{"formula": "RuCoNi3Ag3", "sg": "P1", "xc": "HSE06", "remark": "doubtful: it includes the strain energy of another functional's geometry", "ΔH_mix relative to RuCo4Ag3 (Cm) and RuNi4Ag3 (Cm) [meV/atom]": -3.570}